CsI2F (#123) by DFT (r2SCAN) -> hole effective mass mh* harmonically averaged over directions 1.325 m_e
InRhBr6 (#5), atomically thin sheet, 2L by vdW-DF-cx (remark: doubtful) -> hole effective mass mh* harmonically averaged over directions 2.896 m_e
CsHg2TlTe2Se2 (#5) by LAK (remark: doubtful) -> hole effective mass mh* harmonically averaged over directions 1.943 m_e
Hf2ZrS4Se2 (#8) by DFT (LDA) -> hole effective mass mh* harmonically averaged over directions 0.276 m_e
KNa2P (#225) by DFT (LDA) -> hole effective mass mh* harmonically averaged over directions 0.257 m_e
Cs2K2HgSb2 (#166) by r2SCAN+SOC (remark: doubtful) -> hole effective mass mh* harmonically averaged over directions 1.405 m_e
CaGa2SnO6 (R-3) by HISS (remark: doubtful) -> hole effective mass mh* harmonically averaged over directions 1.494 m_e
Mg8Zn2S8TeSe (#8) by DFT (PBEsol) -> hole effective mass mh* harmonically averaged over directions 0.353 m_e, ΔE_mix vs. R3m Mg4ZnS4Se and R3m Mg4ZnS4Te 0.191 meV per atom
Ca2SnS3O (#26) by GAM -> hole effective mass mh* harmonically averaged over directions 0.861 m_e
Sr4TeSeH4 (#10) by BEEF-vdW (remark: doubtful) -> hole effective mass mh* harmonically averaged over directions 0.818 m_e
CdMg2O3 (#36) by DFT (r2SCAN) (remark: doubtful) -> hole effective mass mh* harmonically averaged over directions 1.319 m_e
Si8P7N (Cm) by DFT (r2SCAN) -> hole effective mass mh* harmonically averaged over directions 0.424 m_e, median ħω of optical transitions 4.195 eV
NbCoGe (F-43m) by DFT (PBEsol) (remark: doubtful) -> hole effective mass mh* harmonically averaged over directions 0.567 m_e
InNbO4 (C2) by DFT (PBEsol) (remark: doubtful) -> hole effective mass mh* harmonically averaged over directions 3.054 m_e
Rb6TeSF2 (#225) by DFT (PBEsol) -> hole effective mass mh* harmonically averaged over directions 0.877 m_e, shear modulus (VRH average) 12.95 GPa, VRH Young's modulus 32.39 GPa, maximum zone-centre vibrational frequency of the computational cell 235.3 cm^-1, Poisson's ratio νH in the Hill approximation 0.250, aggregate compressional wave velocity VP 3.201 km s⁻¹
Ba2Sr2PbGeS8 (#6) by mBJ (remark: doubtful) -> hole effective mass mh* harmonically averaged over directions 0.676 m_e